## Si, S_Si-C_Si associate, charge +1, spin 1/2, about C3v symmetry, nucleus: Si with 4 Si at 2.35 to 2.36 Å, 5.53 Å from the atom with the most spin, mean of 3 alike
DD-PBE0 on HSE06 geometries results
remark: sensitive to the k-mesh
spin density integrated over the atom's Voronoi cell: 0.014 electrons

## 4H-SiC, F_i-F_C associate, 4H polytype, charge +1, spin 1/2, on the quasi-cubic site of C, about C1 symmetry, nucleus: Si with 1 F at 1.80 Å and 3 C at 1.83 to 1.85 Å, 3.63 Å from the atom with the most spin
PBEsol on HSE06 geometries results
remark: probably depends on the cell's size
spin density integrated over the atom's Voronoi cell: 0.111 electrons